DFT results

C4NbTa2Ti (R3m, No. 160) was studied in optB88-vdW, where its near-Fermi-level density of states (DOS, window half-width ≈ 0.4 eV) equals 0.326 states/eV per atom.

Tl substituting for Ga in Ti2GaC MAX phase (P63/mmc) (1 in 8) was studied in MS-PBEl, where its near-Fermi-level density of states (DOS, window half-width ≈ 0.4 eV) equals 0.360 states/eV per atom.

In_Al in NiAs-type aluminum phosphide (P63/mmc, No. 194) (1 in every 18 substituted) was studied in HSE06, where its near-Fermi-level density of states (DOS, window half-width ≈ 0.4 eV) equals 0.136 states/eV per atom.

Within PBEsol, Au2Bi3Cu4Sn3 (P3m1, No. 156) is found to have a near-Fermi-level density of states (DOS, window half-width ≈ 0.4 eV) of 0.411 states/eV per atom.

Mg_Co in CoGeMn2 (F-43m, No. 216) (1 in every 8 substituted) was studied in PBEsol (remark: doubtful), where its near-Fermi-level density of states (DOS, window half-width ≈ 0.4 eV) equals 0.770 states/eV per atom, its spin polarization P close to the Fermi level equals 61.07 %, its total magnetic moment per cell equals 23 μB and its max. atomic spin moment m_s equals 2.646 μB.

Within r2SCAN+rVV10, neutral Pd_In in InMnPd6 (P4/mmm, No. 123) (calculated in a cell of 32 atoms) is found to have a near-Fermi-level density of states (DOS, window half-width ≈ 0.4 eV) of 0.805 states/eV per atom, a spin polarization P close to the Fermi level of -13.19 %, a total magnetic moment per cell of 20.58 μB and a max. atomic spin moment m_s of 4.249 μB.

Neutral Ca_Bi (site 2 of 2) in Bi2CaO6Ru (R3, No. 146) (calculated in a cell of 30 atoms) was studied in PBEsol, where its near-Fermi-level density of states (DOS, window half-width ≈ 0.4 eV) equals 0.345 states/eV per atom, its spin polarization P close to the Fermi level equals -67.07 %, its total magnetic moment per cell equals 7 μB and its max. atomic spin moment m_s equals 1.352 μB.

A neutral H interstitial in InBi (I4/m) (24-atom cell) was studied in LDA, where its near-Fermi-level density of states (DOS, window half-width ≈ 0.4 eV) equals 0.460 states/eV per atom.

Within PBEsol, Al substituting for Ga (site 3 of 3) in FeIr6Ga5 (C2/m) (1 in 10) is found to have a near-Fermi-level density of states (DOS, window half-width ≈ 0.4 eV) of 0.616 states/eV per atom, a spin polarization P close to the Fermi level of -44.42 %, a total magnetic moment per cell of 8.332 μB and a max. atomic spin moment m_s of 3.123 μB.

Within WC, Au3Lu (Pmmn, No. 59) is found to have a near-Fermi-level density of states (DOS, window half-width ≈ 0.4 eV) of 0.349 states/eV per atom.

Neutral Zr_i in IrSb2Zr6 (P31m, No. 157) (calculated in a cell of 27 atoms) was studied in HSE06, where its near-Fermi-level density of states (DOS, window half-width ≈ 0.4 eV) equals 0.557 states/eV per atom.

Neutral Va_Se (next to 3 Cu and 1 In) in Cu2InSSe2 (Cc, No. 9) (calculated in a cell of 36 atoms) was studied in LDA, where its near-Fermi-level density of states (DOS, window half-width ≈ 0.4 eV) equals 0.411 states/eV per atom.

Co_Zn in NTi2Zn MAX phase (1 in every 8 substituted) was studied in HSE06, where its near-Fermi-level density of states (DOS, window half-width ≈ 0.4 eV) equals 0.352 states/eV per atom, its spin polarization P close to the Fermi level equals 1.05 %, its total magnetic moment per cell equals 2.132 μB and its max. atomic spin moment m_s equals 2.373 μB.

Within r²SCAN, Mn_Mo in Mo2Ti (Fd-3m, No. 227) (1 in every 16 substituted) is found to have a near-Fermi-level density of states (DOS, window half-width ≈ 0.4 eV) of 0.643 states/eV per atom.

Within r2SCAN+rVV10, neutral Va_Sb (site 3 of 4) in AlIn4PSb4 (R3m, No. 160) (calculated in a cell of 30 atoms) is found to have a near-Fermi-level density of states (DOS, window half-width ≈ 0.4 eV) of 0.126 states/eV per atom.

W substituting for Co in D019 MoCo3 (P63/mmc) (1 in 18) was studied in r2SCAN+rVV10, where its near-Fermi-level density of states (DOS, window half-width ≈ 0.4 eV) equals 0.774 states/eV per atom, its spin polarization P close to the Fermi level equals -5.90 %, its total magnetic moment per cell equals 11.31 μB and its max. atomic spin moment m_s equals 1.129 μB.

Within HSE06, neutral Va_Sn in S8Sn2TiW (C2/m, No. 12) (calculated in a cell of 24 atoms) is found to have a near-Fermi-level density of states (DOS, window half-width ≈ 0.4 eV) of 0.246 states/eV per atom.

Within r²SCAN, MnNi2 (I41/amd) is found to have a near-Fermi-level density of states (DOS, window half-width ≈ 0.4 eV) of 0.653 states/eV per atom, a spin polarization P close to the Fermi level of -25.88 % and a max. atomic spin moment m_s of 3.648 μB.

Within r2SCAN+SOC, Al_Sn (site 2 of 2) in Pd12Sn3Ta (P4/mmm, No. 123) (1 in every 6 substituted) is found to have a near-Fermi-level density of states (DOS, window half-width ≈ 0.4 eV) of 0.227 states/eV per atom.

Within HISS, Sc_Nb in FeNb3Zr2 (R-3m, No. 166) (doped with 16.7% scandium) is found to have a near-Fermi-level density of states (DOS, window half-width ≈ 0.4 eV) of 0.653 states/eV per atom.

Within r²SCAN, Zr3Ti3Sn2Si (P-62m) is found to have a near-Fermi-level density of states (DOS, window half-width ≈ 0.4 eV) of 0.559 states/eV per atom.

Within vdW-DF2, neutral Rh_Pd in GaPdRhZn (P4mm, No. 99) (calculated in a cell of 32 atoms) is found to have a near-Fermi-level density of states (DOS, window half-width ≈ 0.4 eV) of 0.326 states/eV per atom.

Ta_Nb (site 1 of 3) in CN4Nb3V2 (P3m1, No. 156) (1 in every 12 substituted) was studied in N12, where its near-Fermi-level density of states (DOS, window half-width ≈ 0.4 eV) equals 0.419 states/eV per atom.

P_N in Ga2NV3 (P4132, No. 213) (1 in every 4 substituted) was studied in LDA, where its near-Fermi-level density of states (DOS, window half-width ≈ 0.4 eV) equals 0.687 states/eV per atom.

Within PBEsol, Mo_Bi in anti-ThCr2Si2-type BiLa2O2 (1 in every 5 substituted) is found to have a near-Fermi-level density of states (DOS, window half-width ≈ 0.4 eV) of 0.220 states/eV per atom, a spin polarization P close to the Fermi level of -24.16 %, a total magnetic moment per cell of 3.885 μB and a max. atomic spin moment m_s of 3.333 μB.

fluorite-type purple plague was studied in vdW-DF3-opt1 (remark: doubtful), where its near-Fermi-level density of states (DOS, window half-width ≈ 0.4 eV) equals 0.339 states/eV per atom.

AgPt2 (P21/m, No. 11) was studied in HSE06, where its near-Fermi-level density of states (DOS, window half-width ≈ 0.4 eV) equals 0.661 states/eV per atom.

Within HSE06, Ba2Ir3O8 (C2/m, No. 12) (remark: doubtful: the average over energy may be far from the value at the Fermi level itself, and can even change the other way) is found to have a near-Fermi-level density of states (DOS, window half-width ≈ 0.4 eV) of 0.227 states/eV per atom.

Within HSE06, Cd substituting for Ga in Ti2GaN (P63/mmc) (1 in 8) is found to have a near-Fermi-level density of states (DOS, window half-width ≈ 0.4 eV) of 0.317 states/eV per atom.

Al_Ti (14-fold site) in titanium (P6/mmm, No. 191) (1 in every 36 substituted) was studied in r²SCAN, where its near-Fermi-level density of states (DOS, window half-width ≈ 0.4 eV) equals 0.989 states/eV per atom.

Within HSE06+D3(BJ), Mo_Hf in HfTe (P4/nmm, No. 129) (1 in every 16 substituted) (remark: doubtful: it relaxed to a cell whose proportions differ from the given one's by over 8%) is found to have a near-Fermi-level density of states (DOS, window half-width ≈ 0.4 eV) of 0.424 states/eV per atom.

Au substituting for Ru in RuPdGa2 (Fm-3m) (1 in 8) was studied in HSE06, where its near-Fermi-level density of states (DOS, window half-width ≈ 0.4 eV) equals 0.360 states/eV per atom.